First-principles data

ωB97X-D3(BJ) run on gas-phase protolysis MnCp2 + CH3OH → Mn(CH3O)Cp + CpH finished: new Mn–O bond length in the first product = 1.83 Å, Mayer bond order of the new Mn-O bond in the first product = 0.83, Hirshfeld charge of Mn in the first product = 0.46 e, length of the new hydrogen–carbon bond in the second reaction product = 1.11 Å, Mayer bond order (MBO) of the newly formed H–C bond in the second product = 0.92